Calculated properties

## CaIn2Sb2 (calcium indium antimonide) (R-3m, no. 166), (0001) surface
r²SCAN+rVV10 results
surface energy σ: 0.7 J/m^2

## caesium acetylide (P-62m, no. 189), (10-11) surface
DFT-r2SCAN results
remark: may be polar
surface energy σ: 0.2 J/m^2

## NbFe4Si2 (niobium iron silicide) (P4_2/mnm, no. 136), (201) surface
DFT-r2SCAN results
remark: perhaps lowered by a distortion
surface energy σ: 2.1 J/m^2

## Nb-Re-Rh compound NbRe2Rh5 (Pmmn, no. 59), (001) surface
DFT-r2SCAN results
surface energy σ: 2.6 J/m^2

## Fe-Co-Ga compound FeCo2Ga4 (P4/mmm, no. 123), (100) surface
DFT-r2SCAN results
surface energy σ: 1.7 J/m^2

## In2GeTe (I-42d, no. 122), (102) surface
r²SCAN+rVV10 results
surface energy σ: 0.6 J/m^2

## RuSb2O6 (P4_2/mnm, no. 136), (101) surface
DFT-r2SCAN results
surface energy σ: 0.5 J/m^2

## dicalcium hexaborate (P4bm, no. 100), (201) surface
DFT-r2SCAN results
surface energy σ: 0.9 J/m^2

## K5SiP3 (P21/c), (010) surface
DFT-r2SCAN results
surface energy σ: 0.2 J/m^2

## Cr14Ni3Al4B14 (Cmmm), (010) surface
DFT-r2SCAN results
surface energy σ: 2.5 J/m^2

## Hg2PoTe (Cmmm), (021) surface
r²SCAN+rVV10 results
surface energy σ: 0.2 J/m^2

## LaMn2Si2 (lanthanum manganese silicide) (I4/mmm, no. 139), (001) surface
DFT-r2SCAN results
surface energy σ: 1.5 J/m^2

## V3B4 (Immm), (001) surface
DFT-r2SCAN results
surface energy σ: 3.8 J/m^2

## CrV2O7 (chromium vanadium oxide) (I-4m2, no. 119), (101) surface
DFT-r2SCAN results
remark: perhaps lowered by a distortion
surface energy σ: 0.3 J/m^2

## Re-Ir compound ReIr (Pmma, no. 51), (011) surface
DFT-r2SCAN results
surface energy σ: 3.5 J/m^2

## Ta2Fe4AlSi (P4/mmm), (113) surface
DFT-r2SCAN results
surface energy σ: 2.7 J/m^2